1. m-zirconium dioxide, Cl substitutional on O, charge +1, on the O site with 3 Zr at 2.05 to 2.16 Å, atom: Zr with 6 O at 2.04 to 2.25 Å and 1 Cl at 2.63 Å, 2.6 Å from the defect: PBEsol ΔSCF on r²SCAN geometries (remark: such values missed their lab check, which had only other elements) core-level Zr 3d binding-energy shift (relative to the perfect crystal) 0.30 eV
2. amorphous SiO2 with an orthorhombic Hf0.5Zr0.5O2(100) overlayer, Zr atom (bonded to 6 O at 2.00 to 2.73 Å; 1.8 Å from the defect's centre; 1.3 Å into the orthorhombic Hf0.5Zr0.5O2 from the interface) at an O vacancy (charge 0; 0.4 Å into the orthorhombic Hf0.5Zr0.5O2 from the interface) in a stack: HSE06 ΔSCF (remark: atoms' shifts narrowly missed their lab check; one small model of the interface; the alloy is an ordered stand-in) core-level Zr 3d binding-energy shift (relative to the mean line inside the orthorhombic Hf0.5Zr0.5O2 without the defect) -1.88 eV
3. orthorhombic Hf0.5Zr0.5O2(100) on amorphous Al2O3, Zr atom (bonded to 7 O at 2.04 to 2.29 Å; 6.4 Å into the orthorhombic Hf0.5Zr0.5O2 from the interface) in a stack: HSE06 ΔSCF (remark: atoms' shifts narrowly missed their lab check; one small model of the interface; the alloy is an ordered stand-in) core-level Zr 3d binding-energy shift (relative to the mean line inside the orthorhombic Hf0.5Zr0.5O2) -0.10 eV
4. amorphous ZrO2 sandwiched between two Pt(111) electrodes, Zr atom (bonded to 6 O at 2.00 to 2.27 Å; 3.9 Å into the amorphous ZrO2 from the electrode's outer plane) in a stack: LAK ΔSCF on r²SCAN geometries (remark: atoms' shifts narrowly missed their lab check; one small model of the interface; the shift's zero is unsure by a few tenths of an eV) core-level Zr 3d binding-energy shift (relative to the mean line 3 to 5.5 Å from the metal in the amorphous ZrO2) 0.07 eV
5. amorphous ZrO2 on an amorphous Al2O3 substrate, Zr atom (bonded to 7 O at 2.02 to 2.43 Å; 0.4 Å into the amorphous ZrO2 from the interface) in a stack: r²SCAN ΔSCF on HSE06 geometries (remark: atoms' shifts narrowly missed their lab check; one small model of the interface) core-level Zr 3d binding-energy shift (relative to the mean line inside the amorphous ZrO2) 0.40 eV
6. ordered Hf0.5Zr0.5O2 (Pc), F substitutional on O next to a H interstitial, polar orthorhombic phase, Hf and Zr in alternate (001) planes, charge 0, on the O site with 2 Zr at 2.04 to 2.16 Å and 1 Hf at 2.13 Å, atom: Zr with 6 O at 2.05 to 2.35 Å, 1 H at 2.06 Å and 1 F at 2.52 Å, 2.1 Å from the defect: r²SCAN ΔSCF (remark: such values missed their lab check, which had only other elements) core-level Zr 3d binding-energy shift (relative to the perfect crystal) -0.14 eV, initial-state part of the Zr 3d shift (relative to the perfect crystal) 0.02 eV, final-state (screening) part of the Zr 3d shift (relative to the perfect crystal) -0.16 eV
7. monoclinic hafnia (P21/c), Zr substitutional on Hf next to a H interstitial, charge +1, atom: Zr with 7 O at 2.04 to 2.30 Å, part of the defect: PBEsol ΔSCF on r²SCAN geometries (remark: such values missed their lab check, which had only other elements) core-level Zr 3d binding-energy shift (relative to Zr on Hf's site at charge 0) 0.31 eV
8. alpha-aluminum oxide (R-3c), Zr substitutional on Al next to a H interstitial, charge 0, atom: Zr with 1 H at 1.73 Å and 6 O at 2.02 to 2.19 Å, part of the defect: HSE06 ΔSCF on r²SCAN geometries (remark: such values missed their lab check, which had only other elements) core-level Zr 3d binding-energy shift (relative to Zr on Al's site at charge +1) -1.93 eV
9. monoclinic ZrO2(001) on amorphous SiO2, Zr atom (bonded to 7 O at 1.95 to 2.68 Å; 0.6 Å into the monoclinic ZrO2 from the interface) in a stack: r²SCAN ΔSCF on HSE06 geometries (remark: atoms' shifts narrowly missed their lab check; one small model of the interface) core-level Zr 3d binding-energy shift (relative to the mean line inside the monoclinic ZrO2) 0.18 eV
10. ZrO2 on SiO2/Si(001), Zr atom (bonded to 6 O at 1.95 to 2.49 Å; 0.8 Å into the amorphous SiO2 from the SiO2/ZrO2 interface nearest the channel's lower face) in a stack: r²SCAN ΔSCF on HSE06 geometries (remark: atoms' shifts narrowly missed their lab check; one small model of the interface; a final state kept from drawing electrons into an empty level; includes this model's interface dipole) core-level Zr 3d binding-energy shift (relative to the mean line inside the amorphous ZrO2) 0.52 eV
11. metal-insulator-metal stack of monoclinic (010) ZrO2 with (001) TiN electrodes and an additional oxygen dose of 5.5 × 10¹⁴ atoms/cm², Zr atom (bonded to 7 O at 2.08 to 2.34 Å; 2.6 Å from the defect's centre; 2.9 Å into the monoclinic ZrO2(010) from the electrode's outer plane) at interstitial H (2.0 Å into the monoclinic ZrO2(010) from the electrode's outer plane) in a stack: LAK ΔSCF on r²SCAN geometries (remark: atoms' shifts narrowly missed their lab check; one small model of the interface; without the defect, a final state screened by an electron from the metal, up to 1 eV under the poorly screened one; a final state screened by an electron from the metal, up to 1 eV under the poorly screened one) core-level Zr 3d binding-energy shift (relative to the same atom without the defect) 0.03 eV